- isolated W adatom on Cu(110) under 3% biaxial compressive strain: transition-state theory on PBEsol with r2SCAN+rVV10's prefactor (remark: not checked against measurements; the adatom is metastable, as it's lower once it enters or rearranges the surface; the adatom is partly embedded, or the surface buckles under it; the prefactor is assumed, and may be tenfold off) exchange frequency per pathway with a surface atom at 25 °C 1.2e+10 s⁻¹, exchange frequency per pathway with a surface atom at 100 °C 4.3e+10 s⁻¹, exchange frequency per pathway with a surface atom at 250 °C 1.8e+11 s⁻¹